compound, symmetry, system, theory, "distance from the Y atom to its nearest neighbour, N (charge +1) [Å]", displacement of the Y atom from the lattice site (charge +1) [Å]
ScAl7N8, Cm, "Y on Sc's site, an ordered alloy", HSE06, 2.13, 0.14